Calculated properties

Calculations on Ag$_{2}$Ba$_{3}$P$_{4}$ (space group #12) with r2SCAN+rVV10 yield a reflectance trough wavelength of 610 nm and a reflectance at the local minimum of the reflection spectrum of 32 %.
Calculations on ScSe (space group P63/mmc) with r²SCAN yield a reflectance trough wavelength of 450 nm and a reflectance at the local minimum of the reflection spectrum of 11 %.
Calculations on Al$_{4}$GaCu (space group #141) with r²SCAN yield a reflectance trough wavelength of 720 nm and a reflectance at the local minimum of the reflection spectrum of 44 %.
Calculations on La$_{4}$PNS$_{2}$ (space group #10) with r²SCAN yield a reflectance trough wavelength of 670 nm and a reflectance at the local minimum of the reflection spectrum of 5 %.
Calculations on Cu$_{2}$BaGe$_{2}$ (space group #129) with r²SCAN yield a reflectance trough wavelength of 460 nm and a reflectance at the local minimum of the reflection spectrum of 29 %.
With r²SCAN, we obtain for Y3Mg3PdZn2 (space group P-62m) a reflectance trough wavelength of 460 nm and a reflectance at the local minimum of the reflection spectrum of 46 %.
Calculations on Ti$_{3}$Si (space group #139) with r²SCAN yield a reflectance trough wavelength of 600 nm and a reflectance at the local minimum of the reflection spectrum of 52 %.
With r²SCAN, we obtain for D03 Mg$_{3}$Y (space group #225) a reflectance trough wavelength of 460 nm and a reflectance at the local minimum of the reflection spectrum of 49 %.
With r²SCAN, we obtain for In$_{3}$NiY$_{3}$Si$_{2}$ (space group #189) a reflectance trough wavelength of 650 nm and a reflectance at the local minimum of the reflection spectrum of 47 %.
With r²SCAN, we obtain for PtScGe (space group #189) a reflectance trough wavelength of 630 nm and a reflectance at the local minimum of the reflection spectrum of 46 %.
With r²SCAN, we obtain for Ba2Au4Ge5 (space group Fmmm) a reflectance trough wavelength of 450 nm and a reflectance at the local minimum of the reflection spectrum of 49 %.
Calculations on Mg3ZnGa (space group C2/m) with r²SCAN yield a reflectance trough wavelength of 680 nm and a reflectance at the local minimum of the reflection spectrum of 71 %.